With r2SCAN+U+rVV10, we obtain for RbPbVBr6 in C2 an effective density of valence states at 300 K of 1e+20 per cm³, a distance to the next valence band of its spin of 0.37 eV and a distance to the valence top of the other spin of 0.39 eV.